Calculated properties

According to r2SCAN+rVV10, the etch step (*N)2(*NH)Si(OH) + H2O(g) + H2O(g) → (*N)(*NH)Si(OH)2 + *NH + H2O(g) (H2O breaking the Si-N back bond (to *N), with a second H2O as the proton's relay) on β-Si3N4(0001) with 6.0 NH2 and 6.0 NH per nm² (1.50 nm² cell) has a length of the new Si-O bond in the product of 1.63 Å and a length of the new N-H bond in the product of 1.01 Å.
According to r2SCAN+rVV10, the etch step (*Si)(*SiH)2Si(OCH3) + H2O(g) → (*Si)(*SiH)Si(OCH3)(OH) + *SiH2 (H2O breaking the Si-Si chain bond) on Si(110) with a single hydrogen atom chemisorbed on each first-layer silicon atom (simulation box with 1.25 nm² in-plane area) has a length of the new Si-O bond in the product of 1.66 Å and a length of the new Si-H bond in the product of 1.49 Å.
According to r2SCAN+rVV10, the etch step (*Ge)2(*GeH)Si(OH) + H2O(g) → (*Ge)2Si(OH)2 + *GeH2 (H2O breaking the Si-Ge dimer bond) on Si0.5Ge0.5(100) surface with OH on the Si atom and H on the Ge atom of every dimer, on alternating sides of the dimer row (reacting Si: initial d(Si-O) = 1.66 Å, d(Si-Ge) = 2.39, 2.39, 2.46 Å, 2.46 Å bond broken, 1.22 nm² supercell) (remark: one random arrangement of the alloy) has a length of the new Si-O bond in the product of 1.64 Å and a length of the new Ge-H bond in the product of 1.52 Å.
According to r2SCAN+rVV10, the etch step (*O)2Si(OH)2 + H2O(g) → (*O)Si(OH)3 + *OH (H2O breaking the Si-O back bond, with a neighbouring group of the surface as the proton's relay; once the site has reacted with 1 H2O) on a-SiO2 (1.4 free OH nm⁻²) (reacting Si initially has O nearest neighbors at 1.61, 1.63, 1.63 and 1.64 Å and loses its bond to the one at 1.63 Å, 1.45 nm² cell) (remark: one patch of a glass that a learned potential made; one site of one small amorphous model; other bonds change too; the surface is metastable, as it has a lower form) has a length of the new Si-O bond in the product of 1.61 Å, a length of the new O-H bond in the product (shorter of two) of 0.96 Å and a length of the new O-H bond in the product (longer of two) of 0.96 Å.